At the r2SCAN meta-GGA level, monoclinic BaTeF6 (space group #12) shows a B0 of 10 GPa.
According to MACE-MPA-0 (machine-learned potential), tetragonal titanium indium carbide Ti6In2C (space group #123) has a B0 of 107 GPa.
According to PET-OMat-S (machine-learned potential), monoclinic Ga5NPAs3 (space group #8) has a B0 of 72 GPa.
According to rVV10, Sn2SSe2Te (space group P3m1) has a B0 of 36 GPa.